the gas-phase reaction CH2C(NH2)NH2 → CHCNH2 + NH3 was studied in ωB97M-V//PBE0-D3(BJ) (remark: not checked against measurements), where its molar reaction enthalpy at 298 K equals 164.2 kJ/mol. Within r²SCAN, the Σ9 (110) twist grain boundary in bcc Ta (remark: not checked against measurements; the cut leaves faces that lie above the crystal's plain ones) is found to have a work of separation per unit area of 4.86 J m⁻². Within r²SCAN, an interstitial Ga solute atom in hydrogen-containing amorphous silicon nitride (SiN:H, 20% H) (charge 0, mean over cells' lowest sites) (remark: this method missed its lab check; the glass is a bond-switching model; the guest binds to a flaw of the glass in some cells) is found to have a dNN of Ga of 1.66 Å. SrPdGe3 in #107 (r2SCAN structure) was studied in LAK + Boltzmann transport with a constant mean free path (remark: the same calculation in r2SCAN missed its lab check), where its Hall carrier density at 295 K from the absolute value of the average Hall coefficient equals 18.8 ×10²² cm⁻³ and its Hall mobility at 295 K normalized to a 1 nm mean free path equals 0.217 cm²/(V s). the aqueous cleavage of the Si-Ge bond of Si(SiH3)2(OH)-GeH3 (a cluster model of SiGe) by HF2⁻ (3 further explicit waters, etchant at 1 mol/L, associative path) was studied in r²SCAN-D4/SMD//B3LYP-D4 (remark: this method missed its lab check; no saddle was found, so a constrained structure stands in for it), where its Gibbs free energy change ΔG on going from the separated reactants to the second TS (Si–Ge scission) at 25 °C equals 58.6 kJ/mol. Within LAK, SrZn11 in #141 (r2SCAN structure) is found to have a ballistic conductance per unit area across the (001) plane of 0.268 ×10¹⁵ S/m², a ballistic conductance per unit area across the (100) plane of 0.310 ×10¹⁵ S/m², a ballistic conductance per unit area across the (110) plane of 0.304 ×10¹⁵ S/m², a ballistic conductance per unit area across the (101) plane of 0.295 ×10¹⁵ S/m² and a ballistic conductance per unit area across the (111) plane of 0.304 ×10¹⁵ S/m². Randomly placed Ni atoms on Si sites in NiSi2 in #225 (5.8 per 100 lattice sites, or 9% of the Si sites) was studied in r²SCAN on PBEsol geometries, where its approximate Ni share of the projected DOS at the Fermi level equals 76 % and its approximate Si share of the projected DOS at the Fermi level equals 24 %. the gas-phase reaction Ti(MeCp)Cl3 → Ti(MeCp)Cl2 + Cl was studied in r²SCAN-D4//PBE0-D3(BJ), where its bond dissociation enthalpy at 298 K equals 378.7 kJ/mol. An O atom (bonded to 2 In and 2 Zn; 3.00 Å from the defect) at an O vacancy (charge 0; the missing O was bonded to 4 Zn; nearest metals Zn at 1.7 Å, Zn at 1.8 Å, Zn at 2.0 Å, Zn at 2.1 Å and Zn at 2.8 Å) in non-crystalline In–Ga–Zn oxide with [In]:[Ga]:[Zn] = 1:1:4 was studied in r²SCAN (remark: not checked against measurements; a learned potential made the glass; with the core hole its sign may differ), where its O 1s BE shift (initial state only) vs. mean O BE of the defect-free film equals 0.39 eV and its initial-state ΔBE(O 1s) vs. the same atom without the defect equals -0.06 eV. Within HSE06 on r²SCAN+rVV10 geometries, Pbca-HfO2 (antipolar orthorhombic polymorph) (clamped to the polar phase's (011) plane at 0% biaxial strain, in its own lowest orientation) (remark: not checked against measurements) is found to have a ΔE vs. polar Pca21 film of -13.9 meV per formula unit. the reaction Ir(acac)(CO)2* → Ir(CO)2* + acac* on Al/Ir-terminated IrAl(110) (acac: acetylacetonate) was studied in r²SCAN+rVV10//rev-vdW-DF2 (remark: the same calculation in rev-vdW-DF2 missed its lab check; DFT didn't follow the whole path), where its transition-state energy relative to the adsorbed reactant equals 1.06 eV and its saddle-point energy with respect to the gaseous reactant equals -2.09 eV. Within ωB97M-V//ωB97X-D3(BJ), the abstraction WCl6(g) + CH3(g) → WCl5(g) + CH3Cl(g) is found to have a ratio of the Eckart tunneling-corrected to the uncorrected rate constant for the highest TS at 100 °C of 1, a ratio of the Eckart tunneling-corrected to the uncorrected rate constant for the highest TS at 200 °C of 1, a ratio of the Eckart tunneling-corrected to the uncorrected rate constant for the highest TS at 300 °C of 1 and a ratio of the Eckart tunneling-corrected to the uncorrected rate constant for the highest TS at 400 °C of 1. Within HSE06 on r²SCAN+rVV10 geometries, layered h-AlN (constrained flat) with 16.7% In on the cation sublattice and the dopants successively filling adjacent c-planes (stress-free, Al40In8N48 cell) (remark: not checked against measurements) is found to have a relative energy with respect to the wurtzite phase of 319.8 meV per formula unit. A Zn atom (bonded to 5 O; to 4 O without the defect; 3.83 Å from the defect) at an O vacancy holding two H (charge 0; as two H on metals; the missing O was bonded to 3 In and 1 Zn; nearest metals In at 2.1 Å, In at 2.3 Å, Zn at 2.3 Å, In at 2.4 Å and Zn at 2.9 Å) in InGaZnO4 in the amorphous state was studied in LAK on r²SCAN geometries (remark: such values missed their lab check; a learned potential made the glass; includes a lasting rearrangement of the glass), where its zinc-67 quadrupolar coupling C_Q equals -23.3 MHz. Within transition-state theory on r²SCAN+rVV10, the reaction Mo(C6H6)2 → C12H11Mo* + H* (by C-H scission, on the surface's metal atoms) at a full inhibitor layer of acetic acid (bound by AcOH → C2H3O2* + ½ H2; 5.6 per nm²) on clean (100) surface of TiN (1.78 nm² cell, gas at 10 Pa) (remark: not checked against measurements; from a constrained structure, not a true saddle; with estimated vibrations) is found to have a log₁₀ of the Arrhenius prefactor for the surface reaction starting from the adsorbed state, in s⁻¹, at 250 °C of 12.7 and a decadic logarithm of the rate coefficient in s⁻¹ for reaction out of the adsorbed state at 250 °C of -29.8. Within r²SCAN, a Ga atom (neighbours O at 1.84, 1.87, 1.89, 1.94 and 2.10 Å; nearest metal Ga at 2.84 Å) in In-Ga-O in the amorphous phase (In:Ga at. ratio 1:5) (defect-free, quenched sample 1) (remark: not checked against measurements; a learned potential made the glass) is found to have a Ga 1s BE shift (initial state only) vs. mean Ga BE of the defect-free film of -0.49 eV. a free-standing (110) film of 10 cation layers cut from zinc blende (F-43m) AlN (indexed on a 4.4 × 4.4 × 4.4 Å cell, 2×2 cell, with 5 H2O taken up on each face per 54 Å² cell) was studied in r²SCAN+rVV10 (remark: this method missed its lab check), where its surface energy per unit area (mean of both faces, relative to the crystal and free H2O at 0 K) equals -1.62 J m⁻² and its total-energy change on adsorption per H2O added to the pristine slab (negative if stabilizing) equals -2.935 eV. SrTiO3 crystallized in a perovskite lattice ((110) film clamped to the lattice of SrRuO3, space group Cc, pseudocubic axes a ≤ b, single domain at 0 K and fixed strain) was studied in r²SCAN+rVV10 with PBEsol's Born charges and ε∞ (remark: this method missed its lab check; a very soft mode makes the permittivity uncertain normal to the film; functionals disagree over twofold along one direction; functionals disagree on how polar it is; the cell is polar, so this may be a frozen ferroelectric's response; its symmetry isn't settled; omits the quantum motion that keeps real SrTiO3 non-polar), where its lowest eigenvalue of ε(0) equals 176, its second-largest principal static dielectric constant equals 458 and its largest principal zero-frequency dielectric constant equals 570. Within RPBE//rev-vdW-DF2, O adatom on Rh(111) precovered with 10.2 O atoms per nm² (1.57 nm² cell) (remark: the same calculation in rev-vdW-DF2 missed its lab check on clean surfaces) is found to have a formation energy referenced to gas-phase H2O and H2 of 1.67 eV. C on N's site next to C on Si's site in β-Si3N4 in P63/m (charge 0, Cs symmetry, atom: the defect's C nearest to C, with 1 C and 2 Si as neighbours) was studied in r²SCAN, where its highest single-atom vibrational wavenumber with all other atoms frozen equals 862 cm^-1, its Einstein wavenumber along the intermediate principal axis (all other atoms fixed) equals 850 cm^-1 and its single-atom vibrational frequency in the softest direction with all other atoms frozen equals 509 cm^-1. Within r²SCAN, SiO2 in P3121 (α-quartz structure, in tension along [2-1-10], other stresses relaxed) (remark: past the first instability in r2SCAN) is found to have a volume change at 35% tensile strain of 14.9 % and a volume change at 36.2% tensile strain of 15.1 %. Within PBE0-D3(BJ)//ωB97X-D3(BJ), e + SiCl2(THF) → SiCl(THF)⁻ + Cl (gas-phase dissociative attachment, anion as a weakly bound complex of fragments) (thf: tetrahydrofuran) (remark: not checked against measurements) is found to have a thermochemical threshold at 0 K of 3.59 eV. Within RPBE//rev-vdW-DF2, the reaction HCO* → CH* + O* on Al-terminated Al3Ti(110) (remark: not checked against measurements) is found to have a reaction energy with each species adsorbed separately of -1.79 eV. an N dangling bond (backed by two Si) near the interface of Si3N4 on the polar faces of GaN (3.3 Å into the amorphous Si3N4 from interface 1, the Ga face, (0001), of GaN against Si3N4, Fermi level at the VBM of GaN, against H2 molecules) was studied in HSE06 (remark: one site in one model; not checked against measurements), where its formation energy of the charge state +1 defect from the hydrogen-passivated site equals 2.37 eV and its formation energy of the charge state 0 defect from the hydrogen-passivated site equals 2.52 eV.